With r²SCAN, we obtain for an N vacancy with added O near the interface of SiO2 on GaN(1-100) (0.5 Å into the GaN from interface 1) (remark: one site in one model; the defect moves or rebonds away from this site; includes a wider rearrangement of the stack; not checked against measurements) a binding energy (positive if bound) relative to a free O atom (Fermi level at the VBM of GaN) of 5.42 eV.